Computed values

Crystal	Space group	Theory	Result	experimental value
CoMgLa	P-1	r²SCAN	formation enthalpy 0.0 eV per atom	-
NaCuTe	P4/nmm	r²SCAN	occupation n_3d per Cu atom 9.9; copper 3d band centre (filled states only, valence band top at zero) -2.38 eV; occupation n_5s per Te atom 1.8; tellurium 5s band centre (filled states only, valence band top at zero) -11.71 eV; occupation n_5p per Te atom 5.1; tellurium 5p band centre (filled states only, valence band top at zero) -3.25 eV	-
Ga5Ag2	R-3m	r²SCAN	spectral width of the indefinite-permittivity range 0.00 eV; mean interband ε″ (800–2500 nm) 89	-
EuCl2	Pnma	r2SCAN+rVV10	modulus of rigidity (G) 17.6 GPa; E 46.3 GPa; Poisson's ratio σ 0.32; D_calc 5.04 g/cc; B 42.0 GPa; universal elastic anisotropy index 0.52	density = 4.9 g/cm³ (PbCl2 type, 298 K, X-ray diffraction)
PaTl2LiTe4	P2/m	r2SCAN+rVV10	occupation n_6s per Tl atom 1.9; thallium 6s band centre (filled states only, valence band top at zero) -4.88 eV; occupation n_6p per Tl atom 1.1; occupation n_6d per Pa atom 2.9; occupation n_5f per Pa atom 1.7; protactinium 5f band centre (filled states only, valence band top at zero) -1.22 eV	-
HoKP4O12	C2/c	r²SCAN	distance between the nearest phosphorus and oxygen atoms 1.48 Å; distance between the nearest holmium and oxygen atoms 2.31 Å; distance between the nearest potassium and oxygen atoms 2.73 Å	-
Li3CuSe2	Ibam	HSE06	calculated energy gap 3.1 eV	-
Sc2PdK3O6	C2/m	r²SCAN	formation enthalpy -2.3 eV per atom	-
Al5Zn3Ca2	Ibam	r²SCAN	g(EF) 0.30 per eV per atom	-
RuW2Ta2	I4/mmm	r²SCAN	interband ε2 at 3 eV 23; interband ε2 at 5 eV 17	-
Pd2PrSi	Pnma	r²SCAN	interband ε2 at 3 eV 12; interband ε2 at 5 eV 7.8	-
Ba2SnS4	Pna21	r2SCAN+rVV10 shifted to the HSE06 gap	long-wavelength limit of the optical refractive index n∞ 2.21; electronic part of the relative permittivity (εel) 4.88; RI at 589 nm 2.31; long-wavelength birefringence 0.020; birefringence at a wavelength of 589 nm 0.020; νd 16	-